{"formula": "hexagonal Sc2PBi", "sg": "P63/mmc", "case": "(11-20) surface plane, 7.6 Å film", "xc": "PET-OMat-S (machine-learned potential)", "surface energy [J/m²]": 1.0}
{"formula": "rhombohedral La2PTe", "sg": "R3m", "case": "(11-20) surface plane, 8.5 Å film", "xc": "r²SCAN", "surface energy [J/m²]": 1.0}
{"formula": "hexagonal NaBC", "sg": "P63/mmc", "case": "(11-20) surface plane, 7.0 Å film", "xc": "optB88-vdW", "remark": "doubtful: it includes the strain energy of another functional's geometry", "surface energy [J/m²]": 1.7}
{"formula": "monoclinic NbWGe2Si2", "sg": "C2/m", "case": "(1 0 0) surface plane, 4.1 Å film", "xc": "SevenNet-l3i5 (machine-learned potential)", "surface energy [J/m²]": 0.8}
{"formula": "tetragonal InSn2", "sg": "I4/mmm", "case": "(0 0 1) surface plane, 22.1 Å film", "xc": "r2SCAN+rVV10+SOC", "surface energy [J/m²]": 0.5}
{"formula": "tetragonal Bi2CuO4", "sg": "I4/mmm", "case": "(1 0 0) surface plane, 7.8 Å film", "xc": "HSE", "remark": "doubtful: it includes the strain energy of another functional's geometry", "surface energy [J/m²]": 0.5}
{"formula": "tetragonal ordered In0.6Al0.4Sb", "sg": "I-4m2", "case": "(1 0 0) surface plane, 4.5 Å film", "xc": "LDA", "remark": "doubtful: it includes the strain energy of another functional's geometry", "surface energy [J/m²]": 0.5}
{"formula": "trigonal Co2GaGe2", "sg": "P-3m1", "case": "(0001) surface plane, 14.1 Å film", "xc": "rMS-RPBEl", "remark": "doubtful: it includes the strain energy of another functional's geometry", "surface energy [J/m²]": 1.2}